First-principles data

Compound & Case & Method & Remark & Result \\
\hline
wurtzite GaN with In on 33.3% of the cation sites & (0001) film at +1% biaxial strain, one quasi-random Ga32In16N48 cell & r2SCAN+rVV10 & - & volume per cation site 25.50 Å³; c/a ratio 1.597; mean internal parameter u 0.3806; mean in-plane stress (positive if tensile) 3.6 GPa \\
amorphous Ga$_2$O$_3$ (a-Ga$_2$O$_3$) & O atom (bonded to 3 Ga; 3.69 Å from the defect) at an O vacancy (charge 0; the missing O was bonded to 3 Ga; nearest metals Ga at 1.6 Å, Ga at 1.6 Å, Ga at 3.0 Å, Ga at 3.1 Å and Ga at 3.8 Å) & HSE06 on r2SCAN geometries & such values missed their lab check; a learned potential made the glass & quadrupole coupling C_Q of ¹⁷O 4.25 MHz \\